{"compound": "Mo1 N4 Ti2 Zr1", "space_group": "R3m", "system": "at 4.5 GPa", "method": "PBE", "ΔV/V_0 [%]": -1.559}